Calculations on an isolated system of one neutral palladium atom and one neutral antimony atom (lowest electronic state found, positive if the Sb end is positive) with scalar-relativistic r2SCAN yield a net electric dipole at a pair distance of 1.4 Å of 0.32 D, a net electric dipole at a pair distance of 1.5 Å of -0.16 D, a net electric dipole at a pair distance of 1.6 Å of -0.53 D, a net electric dipole at a pair distance of 1.8 Å of -0.49 D, a net electric dipole at a pair distance of 2 Å of -0.61 D and a net electric dipole at a pair distance of 2.2 Å of -1.64 D.
Calculations on a surface Ru atom (bonded to H, 6 Al and 4 Ru, and to Si of the adsorbate; 0.1 Å above the adsorbate-free surface's top heavy atom) beside reacted SiH2I2 (split into SiH (on Ru), H (on Ru), I (on Ru) and I (on Al and Ru)) on clean (110)-oriented RuAl surface (coverage 1.00 per nm²) with RPBE ΔSCF on r2SCAN+rVV10 geometries (remark: its lab check passed, but had no case like this; other products may be lower) yield a ΔBE(Ru 3d5/2) vs. the substrate peak of 0.37 eV.
With rev-vdW-DF2, we obtain for CHCHC adsorbed on Pt(111) (remark: this method missed its lab check) a formation energy ΔEf with respect to gaseous CH4 and H2 of 3.40 eV.
With ωB97X-D3(BJ), we obtain for the gas-phase reaction HCl + Si(NH2)3 → H + SiCl(NH2)3 (second reactant: a molecular model of a K centre, which is a threefold Si with an unpaired electron; surface modeled: silicon nitride) a ΔS_rxn at 298 K and 1 bar of -50.3 J/(mol K) and a zero-point energy correction to the reaction enthalpy of -8.6 kJ mol⁻¹.
With scalar-relativistic r2SCAN, we obtain for an isolated system of one neutral silicon atom and one neutral phosphorus atom (lowest electronic state found, the interaction energy over the bare nuclei's repulsion) (remark: not checked against measurements) a screening function at an interatomic distance of 0.9 Å of 0.0248, a screening function at an interatomic distance of 1 Å of 0.0187, a screening function at an interatomic distance of 1.1 Å of 0.0138, a screening function at an interatomic distance of 1.2 Å of 0.00965, a screening function at an interatomic distance of 1.3 Å of 0.00621 and a screening function at an interatomic distance of 1.4 Å of 0.00346.
Calculations on initially clean a-InGaZnO4 after O → 2 Br exchange at 3.4 O sites per nm² (1.16 nm² cell) with r2SCAN+rVV10 (remark: a rebuilt layer, which a real surface needn't reach; from a provisional projection; one patch of a glass that a learned potential made) yield a ⟨ICOHP⟩ of Br–Ga bonds, added Br bound to 1 Ga of -6.81 eV and a mean Br-Ga bond order (ICOBI) for added Br bonded to 1 Ga of 0.96.
Calculations on the K_Al defect in sapphire (aluminium oxide) (charge -2, K relaxed off the site, no free-carrier scattering, 1e20 defects/cm³, averaged over directions) with PBEsol (partly with r2SCAN force constants) + T-matrix and Boltzmann transport (remark: the same calculation in r2SCAN missed its lab check on dopants that give free carriers; the defect's scattering is probably a little low) yield a lattice thermal conductivity at 300 K with defect scattering from force-constant changes only of 28.2 W/mK.
Calculations on the reaction O-[C3H9Si]* + Hf(NEtMe)4 → O-Hf(NEtMe)3* + [C3H9Si]NEtMe (Hf(NEtMe)4 = tetrakis(ethylmethylamido)hafnium) at a full inhibitor layer of (dimethylamino)trimethylsilane (bound by SiMe3(NMe2) + H* → SiC3H9* + C2H7N; 2.8 per nm²) on non-crystalline SiO2 with 4.1 surface OH groups per square nanometer (1.45 nm² cell) with optB88-vdW//r2SCAN+rVV10 (remark: not checked against measurements; one patch of a glass that a learned potential made; the slab has a lower form) yield a reaction energy to the adsorbed products, relative to the separated reactants of -0.55 eV and an energy of the separated products relative to the separated reactants of -0.39 eV.
With ωB97M-V/SMD//B3LYP-D4, we obtain for aqueous Si(OH)-H on an edge of a ten-atom cage cut from silicon and capped with H, as on a (100) face (before any attack on the bond shown by the dash) a Wiberg bond order between the central Si and the leaving H of 0.90, an intrinsic atomic orbital partial charge on the central silicon atom of 0.74 e, a leaving H atom charge (IAO) of -0.15 e, a HOMO eigenvalue of -9.195 eV and a LUMO energy (may be a diffuse state) of 0.374 eV.
With HSE06 hybrid DFT, we obtain for interstitial Fe in β-Si3N4 [P63/m] (charge +1, 3 unpaired electrons) a shortest Fe–N distance around Fe (×6) of 2.44 angstrom and a longitudinal force constant ΦL(Fe–N) for the 6 N atoms nearest to Fe of 0.2 eV/Å².
With PBE0-D3(BJ)/SMD//B3LYP-D4, we obtain for the process HF + GeH(OH)2(SiH3) → H2 + GeF(OH)2(SiH3) in the aqueous phase (undissociated molecules at 1 mol/L in pure water, no explicit solvent) (remark: checked against only a few measurements; the continuum hydrates HF too weakly) a ΔrG(25 °C) of -49.0 kJ mol⁻¹.
With one-shot HSE06 on r2SCAN+rVV10 orbitals and geometries, we obtain for a free-standing (101) film of 6 cation layers cut from tetragonal (P42/nmc) HfO2 (indexed on a 3.6 × 3.6 × 5.2 Å cell, bare, doped with 1 La for Hf and 1 interstitial H per 45 Å² cell, dopants in the outermost cation layer) (remark: the same calculation in r2SCAN+rVV10 missed its lab check; the doped film is only metastable; the doped film is only metastable with the dopants in the middle) a segregation energy E_seg relative to the centre of the film (negative if favourable) of -3.059 eV per La.
With scalar-relativistic r2SCAN, we obtain for an isolated pair of neutral Br and Pd atoms (lowest electronic state found, spin-unrestricted) an expectation value of S² at a separation of 1.3 Å of 0.75, an expectation value of S² at a separation of 1.4 Å of 0.75, an expectation value of S² at a separation of 1.5 Å of 0.75, an expectation value of S² at a separation of 1.6 Å of 0.75, an expectation value of S² at a separation of 1.8 Å of 0.76 and an expectation value of S² at a separation of 2 Å of 0.76.
Calculations on SiMe3(NMe2) adsorbed on hydroxylated hexagonal La2O3(0001), with 10.0 OH per nm² (coverage 0.83 per nm², intact) with r2SCAN+rVV10 (remark: one of several forms of this termination; the surface is metastable, as it has a lower form) yield a surface distortion energy of 0.03 eV, an adsorbate deformation energy of 0.01 eV, an adsorbate-surface interaction energy E_int at the adsorbed geometry of -0.83 eV and a non-local van der Waals contribution to the adsorption energy of -0.43 eV.
Calculations on a vacancy of N in h-BN [P63/mmc] (at the measured lattice, charge +1, atom: B with 2 N at 1.41 to 1.42 Å, 1.5 Å from the defect) with r2SCAN meta-GGA (remark: the vacancy's electrons may be shared out unevenly) yield a ground-state partial charge on boron from Bader analysis of 1.70 e and a B Bader charge variation ΔQ with respect to the perfect lattice of -0.52 e.
Calculations on an O atom (neighbours Ga at 1.87 Å (which has 5 O), Zn at 1.87 Å (4 O), Ga at 1.88 Å (3 O); 3.17 Å from the defect) at an O vacancy (charge +1; the missing O was bonded to 3 Ga; nearest metals Ga at 2.0 Å, Ga at 2.4 Å, Ga at 2.5 Å, Ga at 3.1 Å and Zn at 3.5 Å) in a-GaZnO (Ga:Zn = 5:1) with HSE06 on r2SCAN geometries (remark: a learned potential made the glass; this form is never the stable one in HSE06) yield a s-orbital spin population in the atom's PAW sphere of 0.007 electrons and an on-site p spin magnetisation within the PAW radius of 0.066 electrons.
Calculations on gaseous SiH3(dmp) (name: (3-dimethylaminopropyl)silane) with ωB97X-D3(BJ) yield an E_ZPE of 5.313 eV.
With HSE06 hybrid DFT, we obtain for substitutional hafnium (Hf_In) with additional hydrogen near the a-HfO2/a-In3GaZn2O8 heterointerface (3.1 Å into the amorphous In3GaZn2O8 from interface 1) (remark: one site in one model; not checked against measurements) an E_bind of H (isolated-atom reference, positive = stable against loss of the atom), EF at the amorphous In3GaZn2O8 VBM of 4.73 eV, a hydrogen binding energy (positive when bound, relative to the free atom) for a midgap Fermi level in amorphous In3GaZn2O8 of 3.59 eV and an energy gain on capture of a free H atom (positive if bound), Fermi level at the a-In3GaZn2O8 conduction band minimum of 2.46 eV.
Calculations on an O atom (bonded to 1 In, 1 Ga and 1 Zn at 1.81 to 2.06 Å) in amorphous 1:1:2 indium-gallium-zinc oxide (defect-free, quenched sample 1) with HSE06 on r2SCAN geometries (remark: such values missed their lab check; a learned potential made the glass; the sign means little, as η is near 1) yield an oxygen-17 quadrupolar coupling C_Q of -5.04 MHz.
Calculations on the reaction O-H* + Hf(NMe2)4 → O-Hf(NMe2)3* + HNMe2 (Hf(NMe2)4 = tetrakis(dimethylamido)hafnium) at a full inhibitor layer of butanethiol (bound by BuSH + OH* → C4H9S* + H2O; 4.1 per nm²), less one molecule per cell, on amorphous MoO3, OH coverage 4.1 nm⁻² (native MoOx model) (1.46 nm² cell) with r2SCAN+rVV10 (remark: not checked against measurements; one patch of a glass that a learned potential made) yield a reaction energy to the adsorbed products, relative to the separated reactants of -2.46 eV and an energy of the separated products relative to the separated reactants of -1.23 eV.
Calculations on the reaction cyclo[CH(SiH2)CHCHCHCH]* → (Cp)* + SiH2* on Si-terminated NbSi2(10-12) with rev-vdW-DF2 yield a d(Si–C) at the transition state for the bond being cleaved of 2.38 angstrom, a magnitude of the imaginary vibrational wavenumber at the saddle point, slab kept rigid of 229 1/cm, a Q_ads^TS (Bader, net) of -0.86 e and a zero-point energy correction to the forward activation energy of -0.06 eV.
With RPBE//rev-vdW-DF2, we obtain for the loss of one H atom from adsorbed CH3CHCHC to the Ir(111) surface, leaving CH2CHCHC* and H* (remark: not checked against measurements) a ΔE_rxn (species adsorbed separately) of -0.03 eV.
Calculations on one additional Al atom in an H-free amorphous SiOC network with 9% C (charge 0, mean over cells' lowest sites) with r2SCAN meta-GGA (remark: this method missed its lab check; the glass is a bond-switching model) yield a distance from Al to its nearest neighbor of 1.71 angstrom.
With r2SCAN+rVV10, we obtain for polar orthorhombic (Pca21) ZrO2 with Ba on 3.12% of the cation sites and compensating vacancies on 1.56% of the O sites (clamped to the polar phase's (001) plane at 0% biaxial strain, in its own lowest orientation, one quasi-random Zr31BaO63 cell) a Ba effective coordination number of 7.0, an average bond length of Ba of 2.600 angstrom, a Zr effective coordination number of 6.6, an average bond length of Zr of 2.144 angstrom, an O effective coordination number of 3.3 and an average bond length of O of 2.143 angstrom.
Calculations on the oxidative addition Ru(CO)4(g) + HCl(g) → RuHCl(CO)4(g) with PBE0-D3(BJ)//ωB97X-D3(BJ) (remark: the same calculation in ωB97M-V missed its lab check on activation energies; part of the path wasn't followed, so the barrier may be higher) yield an activation enthalpy ΔH‡ at 298 K relative to separated reactants (singlet pathway) of -16.9 kJ mol⁻¹.
With DFT (PBEsol), we obtain for tetragonal (P42/nmc) HfO2 co-doped with La on 12.5% and Ce on 6.25% of the cation sites, with compensating vacancies on 3.12% of the O sites (stress-free, one quasi-random Hf26La4Ce2O62 cell) (remark: not checked against measurements; the tetragonal cell is distorted, and is tetragonal only on average) a calculated band gap Eg (counting any defect levels) of 1.55 eV.
Calculations on the Ca_Ge defect in ordered Ge0.25Si0.75 [#115] (an ordered alloy) with HSE06 hybrid DFT (remark: this charge state isn't settled) yield a Ca–Si nearest-neighbour bond length for charge -2 of 2.81 angstrom and a displacement of Ca from the lattice site in charge state -2 of 1.00 angstrom.
Calculations on a Zn atom (bonded to 4 O; 3.42 Å from the defect) at interstitial H (charge -1; as a hydroxyl; nearest metals Zn at 2.3 Å, Zn at 2.4 Å, Zn at 2.5 Å, Zn at 2.7 Å and Zn at 2.9 Å) in a-InZnO (In:Zn = 1:3) with r2SCAN meta-GGA (remark: such values missed their lab check; a learned potential made the glass; it may ionize in a larger cell; metals trap two of the electrons, and in HSE06 such forms are almost never as stable as charge +1; includes a lasting rearrangement of the glass) yield a ⁶⁷Zn quadrupole coupling constant (C_Q) of 35.2 MHz and an asymmetry parameter of the nuclear quadrupole interaction of 0.63.
With r2SCAN+rVV10, we obtain for an isolated slab with 8 metal-atom layers built from bulk ferroelectric Pca21 Hf0.5Zr0.5O2 in the (101) orientation (polar axis c, Hf and Zr in alternate planes, with 1 × (NH2⁻ added on the positive face and H⁺ added on the negative face) per 37 Å² cell) (remark: not checked against measurements) a ⟨M–O⟩ bond length of 2-coordinated O at the negative polar (P⁻) termination of 1.98 angstrom, a mean Bader charge on O atoms coordinated to 2 cations on the negatively poled surface of -1.24 e, a ⟨M–O⟩ bond length of 3-coordinated O at the negative polar (P⁻) termination of 2.15 angstrom, a mean Bader charge on O atoms coordinated to 3 cations on the negatively poled surface of -1.32 e, a mean bond distance to the cations for 2-coordinate OH on the negatively polarised face of 2.23 angstrom and an average Bader charge qB of OH bridging 2 cations on the negatively polarised face of -0.71 e.
Calculations on an isolated system of one neutral scandium atom and one neutral arsenic atom (lowest electronic state found, relative to the separate atoms) with scalar-relativistic Hartree-Fock (remark: not checked against measurements) yield an interaction energy at a separation of 1.2 Å of 51.06 eV, an interaction energy at a separation of 1.3 Å of 34.62 eV, an interaction energy at a separation of 1.4 Å of 23.32 eV, an interaction energy at a separation of 1.5 Å of 15.80 eV, an interaction energy at a separation of 1.6 Å of 10.71 eV and an interaction energy at a separation of 1.8 Å of 4.795 eV.
With r2SCAN+rVV10//rev-vdW-DF2, we obtain for adsorbed cyclo[C(CH2CH3)(SiH3)CHCHCHCH] on the Si-terminated IrSi(011) surface (axes b < a < c) (remark: the same calculation in rev-vdW-DF2 missed its lab check on binding energies) a ΔG_ads (harmonic approximation, 200 °C, 10 Pa) of -0.63 eV, a ΔG_ads (harmonic approximation, 300 °C, 10 Pa) of -0.32 eV and a ΔG_ads (harmonic approximation, 400 °C, 10 Pa) of -0.02 eV.
With r2SCAN with HSE06 band edges, we obtain for the Na_Ba defect in tetragonal barium titanium oxide [#99] (with the pure elements as reservoirs) (remark: the perfect host is probably unstable at 0 K; not checked against measurements) a formation energy for EF in the middle of the band gap of 3.85 eV and a preferred defect charge q with the electron chemical potential at mid-gap of -1 e.